## YScZr6Cu4 (I4mm, #107)
r2SCAN+SOC results
average volume per atom: 20 Å^3/atom

## TiFeCoGe (F-43m)
r2SCAN+rVV10 results
average volume per atom: 12 Å^3/atom

## In2Al3AsSb4 (R3m)
PET-MAD-S 1.6 (machine-learned potential) results
average volume per atom: 30 Å^3/atom

## Hf6NiGa2 (P-62m, #189)
mBEEF results
average volume per atom: 19 Å^3/atom

## Ni12AlP3 (P4/mmm, #123), -0.8% biaxial strain in the (100) plane
GGA-PBEsol results
average volume per atom: 10 Å^3/atom

## AuRhSe2 (P6_3/mmc, #194)
GGA-PBEsol results
average volume per atom: 22 Å^3/atom

## Pt4Fe4Ga (I4/mmm, #139)
HSEsol results
average volume per atom: 14 Å^3/atom

## Ga2SeS (R3m), +2% biaxial strain in the (0001) plane
r2SCAN+D4 results
average volume per atom: 24 Å^3/atom

## MgHg5SeTe5 (P3m1), -1.5% uniaxial strain along [1-100]
PET-OMAD-S+D3(BJ) (machine-learned potential) results
average volume per atom: 32 Å^3/atom

## ordered Ga0.625Al0.375Te0.375Se0.625 (P3m1, #156), at 0.5 GPa
rev-vdW-DF2 results
average volume per atom: 27 Å^3/atom

## LaLuK2F8 (P4/mmm, #123)
GGA-PBEsol results
average volume per atom: 16 Å^3/atom

## ordered In0.5Ga0.5P0.25Sb0.75 (R-3m, #166)
HSE12s results
average volume per atom: 24 Å^3/atom